Formula & Symmetry & System & Functional & Remark & Result \\
\hline
Mo5 Nb5 W2 & #12 & - & HSE06 & - & density of states within about 0.4 eV of the Fermi level 0.504 states/eV per atom \\
Ni5 Si1 & #59 & - & r²SCAN & - & density of states within about 0.4 eV of the Fermi level 0.897 states/eV per atom; spin polarisation near the Fermi level -40.36 %; largest spin moment on one atom 0.459 μB \\
Ce2 Cu2 In1 & #127 & - & HSE06 & doubtful: the average over energy may be far from the value at the Fermi level itself, and can even change the other way & density of states within about 0.4 eV of the Fermi level 1.347 states/eV per atom \\
Ge1 Os1 Sc1 & #189 & substitutional Si impurity at the Ge site (SiGe) (next to 6 Os and 3 Sc), substituted fraction x = 1/9 & LDA & - & density of states within about 0.4 eV of the Fermi level 0.293 states/eV per atom \\
Bi1 Cu2 La3 O8 & #99 & substitutional Co impurity at the Cu site (CoCu) (site 1 of 2), substituted fraction x = 1/4 & r2SCAN+rVV10 & - & density of states within about 0.4 eV of the Fermi level 0.124 states/eV per atom; largest spin moment on one atom 2.443 μB \\
Ga3 Ir4 Ni1 Y2 & #21 & substitutional Ge impurity at the Ga site (GeGa) (4-fold site), substituted fraction x = 1/9 & HSE06 & - & density of states within about 0.4 eV of the Fermi level 0.421 states/eV per atom \\
Mo1 W7 & #166 & neutral Mo on the W site (MoW) (site 1 of 3), supercell of 32 atoms & PBEsol & - & density of states within about 0.4 eV of the Fermi level 0.505 states/eV per atom \\
Au1 Si1 Y1 & #157 & substitutional Li impurity at the Au site (LiAu), substituted fraction x = 1/9 & r2SCAN+SOC & - & density of states within about 0.4 eV of the Fermi level 0.180 states/eV per atom \\
O9 Sr3 Ta1 Ti2 & #164 & neutral Ta on the Ti site (TaTi), supercell of 45 atoms & PBEsol & - & density of states within about 0.4 eV of the Fermi level 0.196 states/eV per atom \\
C1 Hf1 S1 Zr1 & #164 & neutral S on the C site (SC) (next to 6 Zr), supercell of 32 atoms & r2SCAN-L & - & density of states within about 0.4 eV of the Fermi level 0.279 states/eV per atom \\
Ni1 Si4 Ti2 Zr1 & #6 & - & r2SCAN+rVV10 & doubtful: the average over energy may be far from the value at the Fermi level itself, and can even change the other way & density of states within about 0.4 eV of the Fermi level 0.540 states/eV per atom \\
boron carbide (B13C2) & - & - & LDA & - & density of states within about 0.4 eV of the Fermi level 0.223 states/eV per atom \\
Au1 Cr1 Pd2 & #123 & substitutional Cu impurity at the Au site (CuAu), substituted fraction x = 1/8 & PBEsol & - & density of states within about 0.4 eV of the Fermi level 0.891 states/eV per atom; spin polarisation near the Fermi level 75.72 %; net spin moment of the cell 26.25 μB; largest spin moment on one atom 3.203 μB \\
Ag5 Cu3 & #25 & - & PBEsol & - & density of states within about 0.4 eV of the Fermi level 0.277 states/eV per atom \\
NpOSe & P4/nmm & neutral Np vacancy, 24-atom cell & r²SCAN & doubtful & density of states within about 0.4 eV of the Fermi level 0.740 states/eV per atom; spin polarisation near the Fermi level 64.06 % \\
La1 P1 Pd5 & #123 & substitutional Ba impurity at the La site (BaLa), substituted fraction x = 1/4 & r²SCAN & - & density of states within about 0.4 eV of the Fermi level 0.340 states/eV per atom \\